## Ti3Ir2NiGaSi2 (space group Amm2)
DFT-LDA results
electronic DOS in a window of about ±0.4 eV centered on the Fermi energy: 0.605 states/eV per atom
energy of mixing ΔE_mix (reference states: Ti3Ir2NiGa3 and Ti3Ir2NiSi3, both in space group P-62m): -15.98 meV per atom